- MgAuZn2 [I4/mmm]: HSE lowest optical phonon at the zone centre (negative if imaginary) 104.2 cm⁻¹
- NbVW [P4/nmm]: MACE-MPA-0 (machine-learned potential) shear modulus (Hill average) 46.57 GPa, Young's modulus (Hill average) 131.1 GPa, elastic constant C11 373.5 GPa, elastic constant C12 164.3 GPa, elastic constant C13 157.4 GPa, elastic constant C33 411.8 GPa